GGA-PBEsol gives Zr-site Na in monoclinic zirconium dioxide (P2_1/c, No. 14) (1 in every 8 substituted) a net μ_spin per cell of 3 μ_B and a maximum spin magnetic moment on a single atom of 0.687 μ_B.

MVS gives O-site F (6-fold site) in Na4 Np1 O5 (I4/m, No. 87) (1 in every 15 substituted) (remark: doubtful: the cells may be in different spin or electronic states, so their differences needn't come from the stated change) a net μ_spin per cell of 1.995 μ_B and a maximum spin magnetic moment on a single atom of 1.385 μ_B.

GGA-PBEsol predicts that B-site Zn in sodium tetrahydroborate (NaBH4) (P4_2/nmc, No. 137) (1 in every 8 substituted) has a net μ_spin per cell of 1 μ_B and a maximum spin magnetic moment on a single atom of 0.159 μ_B.

r²SCAN gives a neutral Sb vacancy defect (3-fold site) in Mg2 Sb3 Sr2 (P-1, No. 2) (supercell size: 28 atoms) a net μ_spin per cell of 1 μ_B and a maximum spin magnetic moment on a single atom of 0.172 μ_B.

r²SCAN gives S-site Cl (site 1 of 4) in Cr1 Cs1 P2 S7 (C2, No. 5) (1 in every 28 substituted) a net μ_spin per cell of 11 μ_B and a maximum spin magnetic moment on a single atom of 2.858 μ_B.

r²SCAN gives I-site Se (site 1 of 2) in ordered Rb0.5K0.5PbI3 (R3, No. 146) (1 in every 18 substituted) (remark: doubtful: the moment doesn't fit the electron count, so bands are partly filled on this k-mesh) a net μ_spin per cell of 0.778 μ_B and a maximum spin magnetic moment on a single atom of 0.363 μ_B.

GGA-PBEsol gives Ta-site Sn in monoclinic lanthanum tantalate (P2_1/c, No. 14) (12.5% Sn-doped) (remark: doubtful: the moment doesn't fit the electron count, so bands are partly filled on this k-mesh) a net μ_spin per cell of 0.841 μ_B and a maximum spin magnetic moment on a single atom of 0.089 μ_B.

TPSS predicts that Pb-site Bi (site 1 of 2) in lead(II,IV) oxide (Pb3O4) (Pbam, No. 55) (1 in every 12 substituted) (remark: doubtful: the moment doesn't fit the electron count, so bands are partly filled on this k-mesh) has a net μ_spin per cell of 0.896 μ_B and a maximum spin magnetic moment on a single atom of 0.140 μ_B.

r²SCAN+D3(BJ)-ATM predicts that O-site Br (site 4 of 4) in Ba2 O4 V1 (P2_1/c, No. 14) (1 in every 16 substituted) has a net μ_spin per cell of 5 μ_B and a maximum spin magnetic moment on a single atom of 1.229 μ_B.

r²SCAN predicts that a neutral Al vacancy defect in Al2 In1 N1 P2 (Imm2, No. 44) (supercell size: 30 atoms) has a net μ_spin per cell of 1 μ_B and a maximum spin magnetic moment on a single atom of 0.348 μ_B.

r²SCAN predicts that Te-site Nb (site 1 of 2) in Ag1 O8 Te2 Y1 (I-4, No. 82) (1 in every 8 substituted) has a net μ_spin per cell of 1 μ_B and a maximum spin magnetic moment on a single atom of 0.178 μ_B.

r²SCAN predicts that Bi-site Ru in mullite-type Bi2Al4O9 (1 in every 4 substituted) has a net μ_spin per cell of 1 μ_B and a maximum spin magnetic moment on a single atom of 0.644 μ_B.

r²SCAN predicts that S-site Bi (next to 1 Sb) in a sheet of S2 Sb1 (1 in every 20 substituted) has a net μ_spin per cell of 1 μ_B and a maximum spin magnetic moment on a single atom of 0.233 μ_B.

r²SCAN predicts that a neutral K vacancy defect in In1 K1 Te2 (I4/mcm, No. 140) (supercell size: 32 atoms) (remark: doubtful: the moment doesn't fit the electron count, so bands are partly filled on this k-mesh) has a net μ_spin per cell of 0.839 μ_B and a maximum spin magnetic moment on a single atom of 0.038 μ_B.

HSE predicts that Sn-site Ga in Fe2 Mn1 N1 Sn1 (P4/mmm, No. 123) (12.5% Ga-doped) (remark: doubtful) has a net μ_spin per cell of 37.41 μ_B and a maximum spin magnetic moment on a single atom of 3.379 μ_B.

DFT-LDA gives Mo-site As in zirconium molybdate (ZrMo2O8) (P-3m1, No. 164) (25% As-doped) a net μ_spin per cell of 1 μ_B and a maximum spin magnetic moment on a single atom of 0.564 μ_B.